DFT results

Crystal; System; Functional; Remark; Result
tetragonal (P42/nmc) ZrO2 with La on 6.25% of the cation sites, Al on 6.25% of the cation sites and compensating vacancies on 3.12% of the O sites; stress-free, one quasi-random Zr28La2Al2O62 cell; DFT-r2SCAN; "not checked against measurements; the tetragonal cell is distorted, and is tetragonal only on average"; computed Eg (counting any defect levels) 4.27 eV
polar orthorhombic HfO₂ (Pca21) with clustered Ce dopants on 12.5% of the cation sites; stress-free, Hf28Ce4O64 cell, uniform polarization reversal with the polar and spacer layers swapping roles; HSE06 on r2SCAN+rVV10 geometries; another path to the same state is lower; computed Eg (at the transition state) 4.08 eV